First-principles data

Li<sub>2</sub>Sr<sub>2</sub>O<sub>3</sub> [I4/mmm, tetragonal] by r2SCAN -> shear modulus G 49 GPa, modulus of elasticity 119 GPa
RbBeSb [P-6m2, hexagonal] by r2SCAN -> calculated VBM–CBM gap 1.00 eV